When InMgCuTe$_3$(011) surface in C222$_1$ is calculated with r2SCAN, the E$_{surf}$ is 0.35 J/m2.
We ran r2SCAN on the (010) surface of Zn3SeS2 in Cc and found that its E$_{surf}$ is 0.47 J/m2.
We ran r2SCAN on DySrBaSbO$_6$(210) surface in F$\bar{4}$3m and found that its E$_{surf}$ is 1.47 J/m2.
When Ni$_3$Co$_5$(010) surface in Cmmm is calculated with r2SCAN, the E$_{surf}$ is 2.56 J/m2.
When the (10-17) surface of Ni3AlO6 in R3 is calculated with r2SCAN, the E$_{surf}$ is 1.52 J/m2.
We ran PBEsol on AlZr$_3$O(111) surface in Pm$\bar{3}$m and found that its E$_{surf}$ is 1.65 J/m2.
We ran r2SCAN on the (012) surface of Na2TeO3 in P21/c and found that its E$_{surf}$ is 0.30 J/m2.
When perovskite bismuth indate(001) surface in Pna2$_1$ is calculated with r2SCAN (remark: may be polar), the E$_{surf}$ is 0.90 J/m2.
When In$_6$PtK(102) surface in P4/mmm is calculated with r2SCAN, the E$_{surf}$ is 0.56 J/m2.
When ThK$_4$O$_4$(20$\bar{3}$) surface in C2/m is calculated with r2SCAN, the E$_{surf}$ is 0.27 J/m2.
When Hg$_2$CuBSe$_4$(103) surface in I$\bar{4}$ is calculated with r²SCAN+rVV10, the E$_{surf}$ is 0.48 J/m2.
When the (011) surface of ZrTa2C2 in Immm is calculated with r2SCAN, the E$_{surf}$ is 2.73 J/m2.
When the (110) surface of LiPbInO4 in Imma is calculated with r2SCAN, the E$_{surf}$ is 0.85 J/m2.
We ran r2SCAN on HfRb$_4$O$_4$(110) surface in P$\bar{1}$ and found that its E$_{surf}$ is 0.34 J/m2.
When the (001) surface of Cu2Al in Cmcm is calculated with r2SCAN, the E$_{surf}$ is 1.30 J/m2.
We ran r²SCAN+rVV10 on BiBa$_3$O(210) surface in Pm$\bar{3}$m (remark: perhaps lowered by a distortion) and found that its E$_{surf}$ is 0.52 J/m2.
When NdCaNaF$_6$(10$\bar{1}$0) surface in P3 is calculated with r2SCAN, the E$_{surf}$ is 0.67 J/m2.
We ran r2SCAN on FeCo$_2$Si(110) surface in Fm$\bar{3}$m and found that its E$_{surf}$ is 2.32 J/m2.
We ran r2SCAN on tetragonal triiron boride(001) surface in I$\bar{4}$ and found that its E$_{surf}$ is 2.67 J/m2.
We ran r²SCAN+rVV10 on the (102) surface plane of hafnium triselenide (HfSe$_3$) in P2$_1$/m and found that its E$_{surf}$ is 0.31 J/m2.
We ran r²SCAN+rVV10 on Ga$_2$TeSe$_2$(103) surface in I4$_1$md and found that its E$_{surf}$ is 0.64 J/m2.
When AlFeMn(11$\bar{2}$4) surface in P6$_3$/mmc is calculated with r2SCAN (remark: perhaps lowered by a distortion), the E$_{surf}$ is 1.91 J/m2.
We ran r²SCAN+rVV10 on InBiO$_2$(20$\bar{2}$1) surface in P6$_3$/mmc and found that its E$_{surf}$ is 1.02 J/m2.
When Cu$_8$Ge(411) surface in I4/mmm is calculated with r2SCAN, the E$_{surf}$ is 1.49 J/m2.
We ran r2SCAN on the (20-3) surface of CaGa2O4 in P21/m and found that its E$_{surf}$ is 1.08 J/m2.
When ordered Hg$_{0.25}$Zn$_{0.75}$Te(110) surface in Pmn2$_1$ is calculated with r2SCAN, the E$_{surf}$ is 0.22 J/m2.
When Zn$_5$MnZr$_6$(102) surface in P4/mmm is calculated with r2SCAN, the E$_{surf}$ is 1.87 J/m2.
When the (211) surface of Tc8Co in I4/mmm is calculated with r2SCAN, the E$_{surf}$ is 1.97 J/m2.
We ran r²SCAN+rVV10 on the (103) surface of RbCd4P3 in P4/mmm and found that its E$_{surf}$ is 0.48 J/m2.